| formula | symmetry | method | result |
|---|---|---|---|
| Y4MnFeZn2C2 | I4/mmm | PBEsol | formation energy -0.35 eV atom⁻¹ |
| Mg2Pd3Si | R-3m | SevenNet-l3i5 (machine-learned potential) | frequency of the lowest Γ-point optical mode (negative values denote imaginary frequencies) -40.47 cm-1 |
| Cu2TiP2 | P-3m1 | r2SCAN | formation energy -0.61 eV atom⁻¹ |
| monoclinic Ba2BiSbO6 | - | r2SCAN+D3(BJ)-ATM+SOC | calculated band gap Eg 2.05 eV |